First-principles data

tetragonal O₂Zr, Zr-site Fe / r2SCAN with HSE06 band edges (remark: less sure for a partly filled d or f shell; a charge may not be stable; the host's gap may be too narrow; this method missed its lab check) / (+1/0) defect level above the top of the valence band: 1.44 eV / donor ionization energy (+1/0): 4.27 eV / acceptor ionization energy (0/-1): 1.52 eV / (0/-1) defect level below the bottom of the conduction band: 4.18 eV / (-2/-4) defect level above the top of the valence band: 5.60 eV / (-2/-4) defect level below the bottom of the conduction band: 0.11 eV
InGaZnO₄ quenched into the amorphous state at 3 K ps⁻¹, O atom (bonded to 1 In, 2 Ga and 1 Zn; 2.49 Å from the defect) at an O vacancy holding one H (charge -1; as H on metal; the missing O was bonded to 1 In, 1 Ga and 2 Zn; nearest metals Zn at 1.3 Å, Ga at 1.9 Å, Zn at 1.9 Å, In at 2.6 Å and Ga at 3.2 Å) / LAK on r2SCAN geometries (remark: such values missed their lab check; a learned potential made the glass; it may ionize in a larger cell; metals trap two of the electrons, and in HSE06 such forms are almost never as stable as charge +1) / C_Q (e²qQ/h) of ¹⁷O: 3.82 MHz
post-reaction complex of the ligand exchange Ru(CH₃)₂Cl₂ + Al(CH₃)₃ → Ru(CH₃)₃Cl + Al(CH₃)₂Cl in the gas phase, triplet multiplicity / r2SCAN-D4//ωB97X-D3(BJ) (remark: not checked against measurements) / relative enthalpy ΔH at 298 K (isolated reactants taken as zero): -153.2 kJ mol⁻¹
Ru-site In in amorphous Ru₅₀Zr₅₀, averaged over sites / PBEsol on r2SCAN geometries (remark: not checked against measurements; a learned potential made the glass; sites were chosen for an easy hop of the host's atom) / barrier to jump into a neighbouring Ru vacancy: 0.82 eV
cleavage of the In–P bond by aqueous OH⁻ in the In(OH)₂(H₂O)-PH₂ cluster model of InP, 1 further explicit water, etchant at 1 mol/L, a second alternative to the lowest path found, hydrolysis / LC-ωPBE-D3(BJ)/SMD//B3LYP-D4 (remark: this method missed its lab check; the metal has fewer neighbors than in many solids, so may react far more easily than its film; the metal may hold too few waters; with so few waters the barrier may be far off; ωB97M-V's barriers on metals are below measured ones) / Gibbs energy of activation at 25 °C taken as the largest increase from the reactants or any preceding minimum: 108.7 kJ mol⁻¹
the aqueous equilibrium [Mg(NO3)(H2O)5]⁺ ⇌ [Mg(NO3)(OH)(H2O)4] + H⁺, ligand, in any protonation state: nitrate / PBE0-D3(BJ)/SMD//B3LYP-D4 with no outer waters and a literature proton hydration energy (remark: the same calculation in ωB97M-V/SMD missed its lab check; the method's mean absolute error on like measurements is 4.1 log units) / −log₁₀ Ka (T = 25 °C): 14.2
interstitial O near the interface of amorphous SiO2 on amorphous InGaZnO4, 5.1 Å into the amorphous InGaZnO4 from interface 1, bonded to 1 O at charge +2, bonded to 1 Ga + 1 In + 1 Zn at charge 0 / r²SCAN (remark: one site in one model; shallow levels aren't counted; includes a wider rearrangement of the stack; the defect moves or rebonds away from this site; its depth differs with its charge) / energetically favored charge state with the Fermi level at the top of the valence band of amorphous InGaZnO₄: 2 e / defect charge state with the Fermi level at the conduction band edge of amorphous InGaZnO₄: 0.00 e
AsGa, As-on-Ga antisite defect paired with a Ga-on-As antisite defect, charge +1, spin 1/2, about Cs symmetry, nucleus: As with 4 Ga at 2.44 to 2.48 Å, 3.98 Å from the atom with the most spin, mean of 2 alike / PBEsol on HSE06 geometries (remark: probably depends on the cell's size; sensitive to the k-mesh) / ⁷⁵As nuclear quadrupole coupling constant: 12.6 MHz / spin density integrated over the atom's Voronoi cell: 0.061 electrons
α-cristobalite SiO₂(101) with a single-silanol density of 4.9 nm⁻², those unreacted O-H bonds that were held in place (3 per cell) around the step O-HfCl3* + HCOOH → O-HfCl2(O2CH)* + HCl (earlier: HfCl4 binds at O-H and loses Cl as HCl), cell area 1.6 nm² / finite-field PBEsol (remark: not checked against measurements; another conformer than in r2SCAN+rVV10; the product may have lower forms; each bond is taken as a local mode) / summed IR stretch intensity (after the step, E ⊥ surface): 29 km/mol
clean Mo(110), band of the antisymmetric C-H stretch of CH2 bonded to C and Zn (mixed with the antisymmetric C-H stretch of CH3 bonded to C; one mode per cell) at the reacting site after the step ZnEt2 → ZnEt* + Et*, cell area 1.1 nm² / r2SCAN+rVV10 (remark: such values missed their lab check in r2SCAN+rVV10; the product may have lower forms) / harm. freq.: 3044 cm-1 / anharmonic vibrational frequency in the Morse approximation: 2911 cm-1 / ν̃_harm with H replaced by ²H: 2252 cm-1
Ni(CH₃N(CH₃)CH₂C(CH₃)O) on the Al-terminated NiAl(100) surface / rev-vdW-DF2 / r(Ni–N) within the adsorbate: 1.99 Å / d_max(C-N) within the adsorbate: 1.50 Å
bixbyite In₂O₃, In-site Mg paired with a missing In atom, on In bonded to 6 O at 2.18 Å on average and In bonded to 6 O at 2.19 Å on average, magnetization 0 μB per cell at charge -2 and 1 μB per cell at charge -3, not the lowest-energy form at charge -2 / DD-r2SCAN (remark: one charge is never the lowest (negative U); a lower electronic state was found; the pair isn't bound at some charges; one vibration describes it poorly; such barriers missed their lab check, and real ones can be far lower) / classical electron trapping barrier from configuration-coordinate potential energy curves, defect charge -2 before capture: 0.99 eV